First-principles data

4H-SiC [P63mc], silicon–carbon divacancy (VSi–VC), Si on h and C on k, m = 2 μB at charge 0, m = 1 μB at charge -1, q = -1 in a metastable configuration by r2SCAN (remark: the spin is unsure) -> mass-weighted lattice relaxation ΔQ between the 0 and -1 charge states 0.82 amu^½ Å, largest single-atom relaxation between charge states 0 and -1 0.05 Å